Calculated properties

r²SCAN on HSE06 geometries gives a Fe dopant on a Si site in 4H-CSi in P63mc, hexagonal (4H polytype, charge -1, spin 5/2, on the hexagonal site of Si, about C3v symmetry, nucleus: Si with 4 C at 1.85 to 1.90 Å, 3.08 Å from the atom with the most spin, mean of 3 alike) a spin-up minus spin-down electron count in the atom's Voronoi cell of 0.022 electrons.
PBEsol on HSE06 geometries predicts that an As dopant on a Si site in β-N4Si3 (charge -2, spin 1/2, about C1 symmetry, nucleus: As with 2 N at 1.88 to 1.91 Å, part of the defect and with the most spin) (remark: this charge is never the stable one) has a spin-up minus spin-down electron count in the atom's Voronoi cell of 0.516 electrons.
r²SCAN on HSE06 geometries gives the Fe interstitial next to Al on a lattice site in Si (charge 0, spin 3/2, about Cs symmetry, nucleus: Si with 3 Si at 2.34 to 2.35 Å, 1 Al at 2.47 Å and 1 Fe at 2.76 Å, 2.76 Å from the atom with the most spin, mean of 2 alike) a spin-up minus spin-down electron count in the atom's Voronoi cell of 0.000 electrons.
DD-PBE0 on HSE06 geometries predicts that a Sc dopant on a Hf site in m-HfO2 (charge 0, spin 1/2, about C1 symmetry, nucleus: Hf with 7 O at 2.04 to 2.23 Å, 2.23 Å from the atom with the most spin) (remark: a lower, rearranged state exists) has a spin-up minus spin-down electron count in the atom's Voronoi cell of -0.011 electrons.